Relaxed structures from a DFT study of Ti(OiPr)4 adsorbed on bare Al(111)

They can include metastable forms and reference structures, such as a clean host or a free molecule. Learned potentials proposed many of the starting structures, and made any amorphous part.

A slab (Al84C12H28O4Ti), relaxed in r2SCAN+rVV10 with the first 42 atoms held:
129
Lattice="12.924 0 0 -6.462 11.1925 0 0 0 31" pbc="T T F"
Al 8.616 0 5
Al 11.385 0.533 5
Al 1.231 1.066 5
Al 4 1.599 5
Al 6.77 2.132 5
Al 9.539 2.665 5
Al -0.615 3.198 5
Al 2.154 3.731 5
Al 4.923 4.264 5
Al 7.693 4.797 5
Al -2.462 5.33 5
Al 0.308 5.863 5
Al 3.077 6.396 5
Al 5.847 6.929 5
Al -4.308 7.462 5
Al -1.539 7.995 5
Al 1.231 8.528 5
Al 4 9.061 5
Al 6.77 9.594 5
Al -3.385 10.127 5
Al -0.615 10.66 5
Al 4.308 0 7.303
Al 7.077 0.533 7.303
Al 9.847 1.066 7.303
Al -0.308 1.599 7.303
Al 2.462 2.132 7.303
Al 5.231 2.665 7.303
Al 8.001 3.198 7.303
Al -2.154 3.731 7.303
Al 0.615 4.264 7.303
Al 3.385 4.797 7.303
Al 6.154 5.33 7.303
Al 8.924 5.863 7.303
Al -1.231 6.396 7.303
Al 1.539 6.929 7.303
Al 4.308 7.462 7.303
Al 7.077 7.995 7.303
Al -3.077 8.528 7.303
Al -0.308 9.061 7.303
Al 2.462 9.594 7.303
Al 5.231 10.127 7.303
Al -4.923 10.66 7.303
Al 0.002 0.014 9.602
Al 2.759 0.543 9.603
Al 5.526 1.076 9.589
Al 8.324 1.636 9.595
Al 11.052 2.155 9.605
Al 0.92 2.675 9.607
Al 3.674 3.207 9.599
Al 6.449 3.755 9.575
Al 9.23 4.244 9.644
Al -0.924 4.81 9.584
Al 1.848 5.341 9.596
Al 4.614 5.881 9.593
Al 7.404 6.424 9.634
Al -2.805 6.941 9.621
Al 0.005 7.476 9.583
Al 2.768 8.015 9.603
Al 5.533 8.542 9.602
Al -4.62 9.049 9.615
Al -1.853 9.606 9.586
Al 0.922 10.147 9.592
Al 3.694 10.671 9.597
Al 8.614 0.046 11.884
Al 11.361 0.567 11.901
Al 1.221 1.071 11.937
Al 3.981 1.604 11.936
Al 6.74 2.154 11.86
Al -0.624 3.205 11.902
Al 2.137 3.737 11.939
Al 4.882 4.274 11.886
Al 7.649 4.798 11.886
Al -2.431 5.335 11.877
Al 0.327 5.88 11.883
Al 3.068 6.419 11.931
Al 5.817 6.95 11.913
Al -1.527 8.013 11.869
Al 1.227 8.561 11.928
Al 3.981 9.087 11.935
Al 6.748 9.6 11.916
Al -3.391 10.123 11.891
Al -0.624 10.678 11.9
Al 8.62 7.439 12.295
Al 9.505 2.714 12.408
O 8.728 7.148 14.128
O 9.359 3.144 14.203
H -4.51 9.142 14.431
Ti 8.948 5.163 14.548
H 8.062 0.703 14.647
H 10.534 0.65 14.713
H -0.449 6.608 14.69
H 4.873 4.89 14.881
H -2.116 8.636 14.889
C -4.238 8.275 15.05
H -0.921 4.165 15.055
H 7.17 2.112 15.239
C 8.042 1.481 15.414
H 11.467 2.006 15.364
C 9.316 2.303 15.387
H 5.323 3.266 15.418
C 10.551 1.427 15.482
O 7.456 4.916 15.492
O -2.527 5.295 15.605
C -0.259 6.114 15.645
H 6.65 7.846 15.602
H 0.785 5.79 15.657
C -2.879 8.523 15.664
C 5.151 4.291 15.751
C -1.175 4.915 15.819
C 7.603 8.069 16.085
H 9.306 2.998 16.234
H -2.908 9.445 16.249
H -2.595 7.697 16.316
H 7.933 0.991 16.385
C 6.387 4.871 16.416
H -0.408 6.839 16.447
H 10.575 0.931 16.456
H 4.313 4.292 16.451
H 6.168 5.907 16.701
H 7.488 8.98 16.678
H 7.866 7.252 16.759
C -1.04 4.309 17.206
H -1.697 3.448 17.33
H 6.991 3.057 17.425
H -0.012 3.984 17.376
C 6.814 4.108 17.659
H -1.297 5.054 17.962
H 7.731 4.534 18.07
H 6.034 4.164 18.42

A slab (Al84C12H28O4Ti), relaxed in r2SCAN+rVV10 with the first 42 atoms held:
129
Lattice="12.924 0 0 -6.462 11.1925 0 0 0 31" pbc="T T F"
Al 8.616 0 5
Al 11.385 0.533 5
Al 1.231 1.066 5
Al 4 1.599 5
Al 6.77 2.132 5
Al 9.539 2.665 5
Al -0.615 3.198 5
Al 2.154 3.731 5
Al 4.923 4.264 5
Al 7.693 4.797 5
Al -2.462 5.33 5
Al 0.308 5.863 5
Al 3.077 6.396 5
Al 5.847 6.929 5
Al -4.308 7.462 5
Al -1.539 7.995 5
Al 1.231 8.528 5
Al 4 9.061 5
Al 6.77 9.594 5
Al -3.385 10.127 5
Al -0.615 10.66 5
Al 4.308 0 7.303
Al 7.077 0.533 7.303
Al 9.847 1.066 7.303
Al -0.308 1.599 7.303
Al 2.462 2.132 7.303
Al 5.231 2.665 7.303
Al 8.001 3.198 7.303
Al -2.154 3.731 7.303
Al 0.615 4.264 7.303
Al 3.385 4.797 7.303
Al 6.154 5.33 7.303
Al 8.924 5.863 7.303
Al -1.231 6.396 7.303
Al 1.539 6.929 7.303
Al 4.308 7.462 7.303
Al 7.077 7.995 7.303
Al -3.077 8.528 7.303
Al -0.308 9.061 7.303
Al 2.462 9.594 7.303
Al 5.231 10.127 7.303
Al -4.923 10.66 7.303
Al 12.914 0.014 9.601
Al 2.766 0.543 9.597
Al 5.524 1.064 9.581
Al 8.329 1.627 9.59
Al 0.891 2.679 9.591
Al 3.699 3.205 9.579
Al 6.455 3.756 9.575
Al 9.235 4.249 9.64
Al -0.932 4.775 9.642
Al 1.842 5.355 9.58
Al 4.612 5.882 9.603
Al 7.381 6.408 9.595
Al -2.774 6.928 9.593
Al -0.009 7.471 9.592
Al 2.767 8.013 9.605
Al 5.537 8.542 9.608
Al -4.625 9.082 9.604
Al -1.862 9.61 9.602
Al 0.906 10.135 9.593
Al 3.694 10.678 9.598
Al 11.068 2.173 9.672
Al 6.727 2.15 11.821
Al 2.162 3.758 11.825
Al 8.591 0.002 11.86
Al 11.373 0.556 11.928
Al 1.228 1.07 11.873
Al 3.993 1.609 11.923
Al 4.898 4.282 11.924
Al 7.656 4.815 11.893
Al -2.472 5.302 11.939
Al 0.311 5.888 11.887
Al 3.072 6.423 11.932
Al 5.834 6.944 11.944
Al 8.601 7.47 11.904
Al -1.552 8.003 11.896
Al 1.219 8.543 11.928
Al 3.993 9.078 11.937
Al 6.756 9.602 11.945
Al -3.401 10.132 11.944
Al -0.641 10.662 11.926
Al 9.473 2.656 12.318
Al -0.579 3.21 12.319
H 7.388 1.921 14.229
O 9.272 2.704 14.24
H 1.615 3.244 14.24
O -0.423 3.325 14.239
H -2.939 7.17 14.35
H 8.917 0.131 14.876
H 0.785 1.061 14.957
C 8.153 2.139 14.988
C 0.817 3.211 14.996
Ti 10.748 3.723 14.961
H 0.965 5.331 15.307
O -2.471 5.431 15.267
H -0.656 7.345 15.26
H 7.307 4.074 15.386
C -2.741 6.819 15.375
C 8.574 0.839 15.634
C 0.882 1.867 15.688
H 8.093 6.495 15.779
C 7.593 3.175 15.936
C 0.978 4.414 15.899
C -1.516 7.539 15.903
H -1.698 8.616 15.907
H 7.722 0.393 16.153
H 1.849 1.76 16.184
C -3.987 7.036 16.209
H -4.238 8.099 16.222
H 9.38 1.003 16.348
H 0.088 1.76 16.427
H 6.703 2.779 16.429
H 1.936 4.358 16.419
O 10.924 2.962 16.587
H 0.184 4.467 16.647
H 8.32 3.445 16.706
H -1.28 7.22 16.921
H -3.832 6.7 17.237
C 11.151 3.054 17.982
H -1.803 5.215 17.985
H -0.686 2.993 18.132
H 10.862 0.932 18.268
H 9.575 4.466 18.404
C -2.266 4.386 18.521
H 9.417 1.911 18.572
C 10.502 1.873 18.684
H -2.025 4.476 19.581
H 10.74 1.896 19.749

A slab (Al84C12H28O4Ti), relaxed in r2SCAN+rVV10 with the first 42 atoms held:
129
Lattice="12.924 0 0 -6.462 11.1925 0 0 0 31" pbc="T T F"
Al 8.616 0 5
Al 11.385 0.533 5
Al 1.231 1.066 5
Al 4 1.599 5
Al 6.77 2.132 5
Al 9.539 2.665 5
Al -0.615 3.198 5
Al 2.154 3.731 5
Al 4.923 4.264 5
Al 7.693 4.797 5
Al -2.462 5.33 5
Al 0.308 5.863 5
Al 3.077 6.396 5
Al 5.847 6.929 5
Al -4.308 7.462 5
Al -1.539 7.995 5
Al 1.231 8.528 5
Al 4 9.061 5
Al 6.77 9.594 5
Al -3.385 10.127 5
Al -0.615 10.66 5
Al 4.308 0 7.303
Al 7.077 0.533 7.303
Al 9.847 1.066 7.303
Al -0.308 1.599 7.303
Al 2.462 2.132 7.303
Al 5.231 2.665 7.303
Al 8.001 3.198 7.303
Al -2.154 3.731 7.303
Al 0.615 4.264 7.303
Al 3.385 4.797 7.303
Al 6.154 5.33 7.303
Al 8.924 5.863 7.303
Al -1.231 6.396 7.303
Al 1.539 6.929 7.303
Al 4.308 7.462 7.303
Al 7.077 7.995 7.303
Al -3.077 8.528 7.303
Al -0.308 9.061 7.303
Al 2.462 9.594 7.303
Al 5.231 10.127 7.303
Al -4.923 10.66 7.303
Al 0.002 0.01 9.604
Al 2.762 0.554 9.599
Al 5.531 1.097 9.593
Al 8.298 1.607 9.594
Al 11.075 2.145 9.591
Al 0.916 2.679 9.595
Al 3.682 3.219 9.601
Al 6.448 3.742 9.6
Al 9.229 4.272 9.58
Al -0.91 4.842 9.628
Al 1.811 5.351 9.606
Al 4.611 5.871 9.594
Al 7.403 6.429 9.6
Al -2.803 6.955 9.64
Al -0.006 7.443 9.63
Al 2.763 8.014 9.597
Al 5.536 8.547 9.595
Al -4.614 9.047 9.611
Al -1.851 9.612 9.576
Al 0.926 10.142 9.586
Al 3.694 10.673 9.607
Al 8.615 0.01 11.936
Al 11.385 0.531 11.936
Al 1.216 1.081 11.932
Al 3.976 1.63 11.93
Al 6.748 2.152 11.934
Al 9.515 2.647 11.882
Al -0.636 3.194 11.891
Al 2.115 3.755 11.889
Al 4.897 4.282 11.926
Al 7.671 4.797 11.88
Al -2.502 5.314 11.884
Al 3.052 6.425 11.9
Al 5.851 6.95 11.884
Al -1.556 8.054 11.878
Al 1.229 8.562 11.9
Al 3.998 9.079 11.927
Al 6.784 9.588 11.909
Al -3.393 10.16 11.893
Al -0.614 10.707 11.862
Al 0.234 5.9 12.292
Al -4.262 7.451 12.363
O -0.076 5.998 14.118
O -3.941 7.349 14.188
H 1.796 5.215 14.347
H -1.316 10.611 14.545
H 10.673 2.953 14.641
H 6.65 6.139 14.572
Ti -1.97 6.73 14.551
H 7.383 8.561 14.578
C 0.992 5.567 15.011
C 7.952 7.789 15.118
H 0.189 3.586 15.24
H 1.807 7.556 15.156
H 8.706 4.346 15.383
C 7.005 6.656 15.467
O -1.419 8.156 15.462
O -2.484 5.381 15.612
C -1.317 10.566 15.635
C 10.307 2.962 15.67
H 9.593 2.143 15.781
C 1.528 6.73 15.814
H 0.288 9.178 15.834
C 0.551 4.403 15.866
H 5.773 0.186 16.009
C 9.623 4.282 15.984
H 6.134 7.061 15.988
H -2.338 10.736 15.983
H 7.485 5.928 16.119
C -0.772 9.232 16.115
H -3.758 9.275 16.094
H 11.148 2.784 16.341
H 1.401 4.04 16.448
H 2.418 6.413 16.362
C -4.374 8.418 16.355
H 0.787 7.079 16.534
H -0.245 4.698 16.551
H -3.758 7.7 16.9
H 7.744 8.753 17.012
C 9.292 4.395 17.463
C -0.907 9.07 17.621
H 8.821 5.351 17.695
H 8.616 3.593 17.763
H -0.546 8.094 17.946
H -1.953 9.166 17.918
H 10.208 4.314 18.053
H -0.331 9.842 18.134

The free adsorbate (C12H28O4Ti), relaxed in r2SCAN+rVV10:
45
C12H28O4Ti
Ti -0.006 0.158 -0.156
C 3.798 1.38 0.111
C 2.969 0.171 0.51
C 3.381 -0.387 1.862
O 1.604 0.54 0.563
H 3.479 1.76 -0.86
H 3.676 2.175 0.85
H 4.856 1.119 0.052
H 3.087 -0.612 -0.253
H 3.261 0.377 2.632
H 2.758 -1.242 2.128
H 4.424 -0.707 1.846
C -1.551 3.414 -0.235
C -0.674 2.879 -1.356
C 0.714 3.498 -1.343
O -0.582 1.473 -1.256
H -2.534 2.941 -0.262
H -1.091 3.202 0.734
H -1.684 4.494 -0.325
H -1.154 3.096 -2.32
H 1.32 3.085 -2.151
H 0.656 4.58 -1.471
H 1.212 3.283 -0.395
C -2.851 -0.908 2.673
C -2.572 -0.045 1.455
C -3.342 -0.512 0.23
O -1.181 -0.062 1.199
H -3.91 -0.874 2.935
H -2.578 -1.945 2.465
H -2.268 -0.563 3.526
H -2.854 0.993 1.68
H -3.075 -1.546 -0.005
H -3.105 0.112 -0.635
H -4.418 -0.466 0.406
C 1.128 -3.501 -0.781
C -0.183 -2.757 -0.969
C -0.948 -3.231 -2.193
O 0.082 -1.374 -1.104
H 0.953 -4.571 -0.661
H 1.652 -3.133 0.103
H 1.769 -3.348 -1.652
H -0.808 -2.903 -0.075
H -1.197 -4.291 -2.105
H -1.871 -2.664 -2.309
H -0.341 -3.087 -3.089

A slab (Al84C12H28O4Ti), relaxed in rev-vdW-DF2 with the first 42 atoms held:
129
Lattice="13.0959 0 0 -6.548 11.3414 0 0 0 31.4123" pbc="T T F"
Al 8.731 0 5.066
Al 11.536 0.54 5.066
Al 1.247 1.08 5.066
Al 4.053 1.62 5.066
Al 6.86 2.16 5.066
Al 9.666 2.7 5.066
Al -0.623 3.24 5.066
Al 2.183 3.781 5.066
Al 4.989 4.321 5.066
Al 7.795 4.861 5.066
Al -2.495 5.401 5.066
Al 0.312 5.941 5.066
Al 3.118 6.481 5.066
Al 5.925 7.021 5.066
Al -4.365 7.561 5.066
Al -1.56 8.101 5.066
Al 1.247 8.641 5.066
Al 4.053 9.181 5.066
Al 6.86 9.722 5.066
Al -3.43 10.262 5.066
Al -0.623 10.802 5.066
Al 4.365 0 7.4
Al 7.171 0.54 7.4
Al 9.978 1.08 7.4
Al -0.312 1.62 7.4
Al 2.495 2.16 7.4
Al 5.301 2.7 7.4
Al 8.107 3.24 7.4
Al -2.183 3.781 7.4
Al 0.623 4.321 7.4
Al 3.43 4.861 7.4
Al 6.236 5.401 7.4
Al 9.043 5.941 7.4
Al -1.247 6.481 7.4
Al 1.56 7.021 7.4
Al 4.365 7.561 7.4
Al 7.171 8.101 7.4
Al -3.118 8.641 7.4
Al -0.312 9.181 7.4
Al 2.495 9.722 7.4
Al 5.301 10.262 7.4
Al -4.989 10.802 7.4
Al 0.017 0.015 9.716
Al 2.809 0.552 9.723
Al 5.609 1.088 9.71
Al 8.449 1.658 9.705
Al 11.209 2.185 9.713
Al 0.947 2.711 9.724
Al 3.732 3.247 9.719
Al 6.548 3.803 9.696
Al -0.925 4.873 9.702
Al 1.887 5.412 9.715
Al 4.686 5.96 9.711
Al -2.833 7.031 9.736
Al 0.017 7.576 9.699
Al 2.818 8.123 9.723
Al 5.618 8.653 9.72
Al -4.669 9.167 9.724
Al -1.867 9.732 9.709
Al 0.943 10.281 9.711
Al 3.755 10.811 9.713
Al 9.365 4.293 9.774
Al 7.521 6.508 9.755
Al 8.745 0.051 12.023
Al 11.524 0.571 12.031
Al 6.848 2.173 12.005
Al -0.618 3.237 12.038
Al 4.957 4.324 12.025
Al 7.762 4.844 12.046
Al -2.443 5.401 12.028
Al 0.347 5.954 12.021
Al -1.536 8.113 12.015
Al -3.425 10.243 12.035
Al 1.252 1.072 12.089
Al 4.046 1.617 12.092
Al 2.178 3.778 12.094
Al 3.121 6.501 12.086
Al 5.907 7.034 12.057
Al 1.259 8.674 12.075
Al 4.048 9.205 12.088
Al 6.855 9.714 12.053
Al -0.618 10.813 12.056
Al 8.75 7.513 12.426
Al 9.648 2.753 12.552
O 8.82 7.22 14.272
O 9.527 3.193 14.357
H -4.639 9.225 14.524
Ti 9.1 5.229 14.693
H 8.392 0.665 14.803
H 10.879 0.771 14.817
H -0.488 6.812 14.77
H 5.06 4.771 14.965
H -2.267 8.773 15.13
H -0.832 4.349 15.181
C -4.394 8.363 15.178
H 7.417 2.014 15.438
H 11.74 2.185 15.48
C 9.563 2.342 15.542
H 5.581 3.169 15.548
C 8.339 1.437 15.588
C 10.857 1.542 15.605
H 6.631 7.894 15.607
O 7.625 4.955 15.673
O -2.512 5.397 15.711
C -0.286 6.35 15.748
H 0.783 6.086 15.785
C 5.341 4.197 15.861
C -1.137 5.1 15.939
C -3.073 8.643 15.869
C 7.551 8.163 16.147
H 9.528 3.034 16.4
H 4.471 4.161 16.535
H -0.493 7.091 16.535
H -2.802 7.82 16.544
H -3.155 9.573 16.453
H 8.283 0.924 16.562
H 10.931 1.029 16.577
C 6.524 4.854 16.561
H 7.369 9.1 16.697
H 6.231 5.887 16.83
H 7.787 7.375 16.877
C -0.974 4.519 17.339
H -1.591 3.621 17.475
H 0.078 4.247 17.517
H 7.205 3.08 17.618
C 6.951 4.128 17.833
H -1.273 5.265 18.092
H 7.83 4.618 18.279
H 6.135 4.142 18.57

A slab (Al84C12H28O4Ti), relaxed in vdW-DF2 with the first 42 atoms held:
129
Lattice="13.2549 0 0 -6.6274 11.4791 0 0 0 31.7936" pbc="T T F"
Al 8.837 0 5.128
Al 11.677 0.547 5.128
Al 1.263 1.093 5.128
Al 4.102 1.64 5.128
Al 6.943 2.187 5.128
Al 9.783 2.733 5.128
Al -0.631 3.28 5.128
Al 2.209 3.826 5.128
Al 5.049 4.373 5.128
Al 7.89 4.92 5.128
Al -2.525 5.466 5.128
Al 0.316 6.013 5.128
Al 3.156 6.56 5.128
Al 5.997 7.106 5.128
Al -4.418 7.653 5.128
Al -1.578 8.2 5.128
Al 1.263 8.746 5.128
Al 4.102 9.293 5.128
Al 6.943 9.84 5.128
Al -3.472 10.386 5.128
Al -0.631 10.933 5.128
Al 4.418 0 7.49
Al 7.258 0.547 7.49
Al 10.099 1.093 7.49
Al -0.316 1.64 7.49
Al 2.525 2.187 7.49
Al 5.365 2.733 7.49
Al 8.206 3.28 7.49
Al -2.209 3.826 7.49
Al 0.631 4.373 7.49
Al 3.472 4.92 7.49
Al 6.312 5.466 7.49
Al 9.153 6.013 7.49
Al -1.262 6.56 7.49
Al 1.578 7.106 7.49
Al 4.418 7.653 7.49
Al 7.258 8.2 7.49
Al -3.156 8.746 7.49
Al -0.316 9.293 7.49
Al 2.525 9.84 7.49
Al 5.365 10.386 7.49
Al -5.049 10.933 7.49
Al 0.024 0.016 9.822
Al 2.854 0.557 9.828
Al 5.686 1.094 9.813
Al 8.564 1.678 9.796
Al 11.354 2.215 9.807
Al 0.971 2.748 9.828
Al 3.792 3.284 9.829
Al 6.65 3.851 9.811
Al -0.939 4.93 9.821
Al 1.919 5.477 9.823
Al 4.755 6.027 9.818
Al -2.858 7.111 9.831
Al 0.027 7.662 9.807
Al 2.866 8.221 9.829
Al 5.698 8.754 9.833
Al -4.718 9.278 9.817
Al -1.885 9.842 9.821
Al 0.961 10.401 9.814
Al 3.809 10.946 9.83
Al 9.486 4.354 9.898
Al 7.628 6.578 9.852
Al 6.959 2.192 12.128
Al -1.559 8.185 12.145
Al 8.86 0.06 12.155
Al 11.669 0.58 12.173
Al 1.278 1.074 12.215
Al 4.111 1.628 12.222
Al -0.633 3.263 12.173
Al 2.211 3.82 12.225
Al 5.042 4.37 12.159
Al 7.915 4.886 12.233
Al -2.493 5.443 12.202
Al 0.351 6.018 12.154
Al 3.171 6.574 12.214
Al 6.011 7.098 12.182
Al 1.279 8.777 12.199
Al 4.111 9.307 12.224
Al 6.955 9.813 12.189
Al -3.465 10.342 12.164
Al -0.62 10.931 12.183
Al 8.871 7.584 12.722
Al 9.77 2.771 12.878
O 8.919 7.297 14.578
O 9.648 3.166 14.692
H -4.69 9.31 14.88
Ti 9.179 5.253 14.998
H 8.507 0.611 15.15
H -0.486 6.784 15.102
H 11.042 0.748 15.174
H 5.031 4.553 15.291
C -4.455 8.45 15.517
H -2.317 8.836 15.501
H -0.894 4.346 15.602
H 7.535 1.949 15.782
C 8.451 1.376 15.928
H 11.861 2.156 15.867
C 9.681 2.293 15.894
O 7.612 4.952 15.885
H 6.718 7.997 15.938
C 10.994 1.501 15.964
H 5.649 3.055 16.005
O -2.58 5.44 16.061
C -0.315 6.365 16.095
C 5.361 4.086 16.221
H 0.742 6.092 16.172
C -3.125 8.713 16.226
C -1.192 5.123 16.32
C 7.634 8.236 16.484
H 9.635 2.98 16.743
C 6.53 4.875 16.832
H -0.531 7.134 16.841
H -3.204 9.636 16.809
H 8.394 0.868 16.896
H 11.058 0.984 16.926
H 4.516 4.072 16.917
H -2.871 7.892 16.897
H 6.193 5.902 17.012
H 7.464 9.153 17.055
H 7.851 7.43 17.188
C -1.061 4.582 17.753
H -1.689 3.703 17.902
H 7.354 3.244 18.017
H -0.024 4.304 17.958
C 7.038 4.28 18.155
H 7.887 4.856 18.53
H -1.364 5.349 18.471
H 6.245 4.302 18.907
